crystal & case & functional & computed thin-slab E$_g$ including surface states prior to reaction [eV] & E$_{HOMO}$ (slab, vs. vacuum, before reaction) [eV] & slab LUMO energy relative to vacuum before the reaction step [eV] & computed band gap of the thin slab at the transition state (surface states included) [eV] & computed thin-slab band gap including surface states after the reaction and removal of any gaseous product [eV] & energy of the slab's highest occupied state with respect to vacuum after reaction and desorption of any gaseous byproduct [eV] \\
\hline
α-cristobalite SiO$_2$(101) slab with 4.9 single Si–OH groups per square nanometer of surface & reaction O-SiHMe(OEt)* + H2O → O-SiHMe(OH)* + EtOH (co-reactant's ligand exchange; following O-H* + SiHMe(OEt)2 → O-SiHMe(OEt)* + EtOH; the grafted Si is bonded to one O of the surface), simulation box cross-sectional area: 1.63 nm2 & HSE06-D3(BJ)//r2SCAN+rVV10 & 7.00 & -7.96 & -0.96 & 6.13 & 7.32 & -8.62 \\